Task: estimate the DFT (PBEsol) result for BiCa2Sb2 in Immm, orthorhombic (under biaxial strain of +1.2% in the (100) plane).
Answer: density of states within about 0.2 eV of the Fermi level 0.423 states/eV per atom, energy relative to the unstrained cell 1.674 meV/atom and mean in-plane stress, positive in tension 0.684 GPa

Task: estimate the r2SCAN+SOC result for NiCu2Ba in R3m, rhombohedral (using the BaIr2Ni cell parameters).
Answer: density of states within about 0.2 eV of the Fermi level 0.572 states/eV per atom and mean Fermi velocity 4.828 10⁵ m/s